DFT (r2SCAN) run on amorphous InGaZnO4 (cooled at 270 K/ps), O atom (bonded to 2 In and 1 Ga; 2.88 Å from the defect) at interstitial H (charge -1; as a hydroxyl; nearest metals In at 2.7 Å, In at 2.8 Å, Ga at 3.2 Å, In at 3.5 Å and Zn at 3.5 Å) (remark: not checked against measurements; a learned potential made the glass; it may ionize in a larger cell; metals trap two of the electrons, and in HSE06 such forms are almost never as stable as charge +1; without the cell's charged background, about 0.2 eV higher per unit of positive charge; with the core hole its sign may differ) finished: initial-state O 1s binding-energy shift (relative to its element's mean in the defect-free film) = -0.14 eV, initial-state O 1s binding-energy shift (relative to the same atom without the defect) = -0.21 eV